Calculated properties

compound, space group, system, method, remark, work function [eV]
V5Cr4Zn, "P4/mmm, no. 123", "(110) surface plane, film 6.2 angstroms in thickness", r2SCAN, -, 4.9
K2Pd3Se4, "Fmmm, no. 69", "(110) surface plane, film 10.9 angstroms in thickness", HSE06, -, 4.5
AuSn2Sb, "R-3m, no. 166", "(10-10) surface plane, film 7.3 angstroms in thickness", r2SCAN, -, 4.3
Ag4Sn, I4/m, "(101) surface, 10.6 Å film", r2SCAN, doubtful, 4.1